DFT results

formula	symmetry	system	functional	remark	result
HfTi<sub>2</sub>FeOs<sub>2</sub>Al<sub>6</sub>	Imm2	-	MACE-MPA-0 (machine-learned potential)	-	formation energy from the elements -0.40 eV per atom
ordered Mg<sub>0.5</sub>Zn<sub>0.5</sub>S<sub>0.75</sub>Se<sub>0.25</sub>	P3m1	[11-20] axis strained by +2%, remaining dimensions unchanged	HSE06	-	computed direct band gap 2.839 eV; total energy per atom referenced to zero strain 2.657 meV per atom; uniaxial stress (tension positive) 1.895 GPa
Hf3Nb5Ru4	I4/mmm	+1% uniaxial strain along [001]	SevenNet-l3i5 (machine-learned potential)	-	frequency of the lowest Γ-point optical mode (negative values denote imaginary frequencies) -38.81 cm-1
CdGe<sub>2</sub>O<sub>5</sub>	C2/c	-	optB88-vdW	doubtful	reciprocal of the direction-averaged inverse hole effective mass 3.184 m_0